Simulation summary

compound	space group	system	functional	remark	surface energy [J/m2]	measured
(103)-oriented Pd2ThGeSi surface	I4mm, tetragonal	-	r2SCAN+rVV10	-	1.5	-
(210)-oriented ordered BaHf0.5Ti0.5O3 surface	Fm-3m, cubic	-	DFT (r2SCAN)	-	1.3	-
(001)-oriented Ir2RbP2 surface	I4/mmm, tetragonal	-	r2SCAN+rVV10	-	0.5	-
(0001)-oriented CuSe surface	P-3m1, trigonal	-	DFT-PBE	-	0.0	-
(10-12)-oriented AuLaSi surface	P6_3/mmc, hexagonal	-	DFT-PBE	-	0.9	-
(001)-oriented NiBa2P surface	Amm2, orthorhombic	no spin	DFT (r2SCAN)	-	0.3	-
(130)-oriented Pt3P2 surface	Pccn, orthorhombic	-	DFT (r2SCAN)	-	1.1	-
(0001)-oriented ThCeO4 surface	R-3m, rhombohedral	another cut	r2SCAN+rVV10	-	2.3	-
Ra2PdAu	Fm-3m	(210) surface	DFT (r2SCAN)	-	0.5	-
(111)-oriented Heusler AlCu2Sc surface	-	-	r2SCAN+rVV10	-	1.9	-
CaCu2Si	P63/mmc	(0001) surface	DFT (r2SCAN)	-	1.0	-
(001)-oriented AgPtSr2 surface	Amm2, orthorhombic	-	DFT-PBE	-	0.4	-
(112)-oriented MoPt2-type Pt2V surface	-	-	DFT-PBE	-	2.2	-
RaNiSi	C2/m	(001) surface, no spin	DFT (r2SCAN)	-	0.5	-
(010)-oriented Ru2Sc4CsTe surface	Cmcm, orthorhombic	-	DFT-PBE	-	0.1	-
(31-1)-oriented Pb2TlCl7 surface	C2/m, monoclinic	-	r2SCAN+rVV10	perhaps lowered by a distortion	0.2	-
(10-12)-oriented AgBaGe surface	P6_3/mmc, hexagonal	-	DFT (r2SCAN)	-	0.6	-
CdI2	R-3m	(01-12) surface	r2SCAN+rVV10	-	0.2	-
(112)-oriented BeCaSi surface	I4_1md, tetragonal	-	DFT (r2SCAN)	-	1.0	-
(211)-oriented CsCl-type ThTe surface	-	-	r2SCAN+rVV10	-	1.2	-
(100)-oriented AuBa surface	Fm-3m, cubic	-	DFT-PBE	-	0.3	-
(301)-oriented filled skutterudite Fe4PrP12 surface	-	no spin	DFT (r2SCAN)	-	1.6	-
(10-13)-oriented HgCl2 surface	P-3m1, trigonal	-	rev-vdW-DF2	-	0.2	-
(0001)-oriented IrLa2Si3 surface	P6/mmm, hexagonal	-	DFT (r2SCAN)	-	1.6	-
(331)-oriented BiAuLa surface	F-43m, cubic	-	DFT (r2SCAN)	-	0.6	-
(211)-oriented alpha-W surface	-	-	DFT-PBE	-	3.4	W (Im-3m): mean surface energy = 2.8 J/m² (solid-vapor surface)
(0001)-oriented Re4ZrLa surface	P-3m1, trigonal	another cut	DFT-PBE	-	1.4	-
(20-21)-oriented Rh3YB2 surface	P6/mmm, hexagonal	-	DFT (r2SCAN)	-	2.0	-
(0001)-oriented Ca3O4H2 surface	R-3m, rhombohedral	-	r2SCAN+rVV10	-	0.3	-
(010)-oriented AlGaS3 surface	Cmc2_1, orthorhombic	-	r2SCAN+rVV10	-	0.1	-
(100)-oriented BeIr surface	Pm-3m, cubic	another cut	DFT (r2SCAN)	-	2.7	-
(001)-oriented Rh3LaBa2Si3 surface	Pmmn, orthorhombic	-	r2SCAN+rVV10	-	0.4	-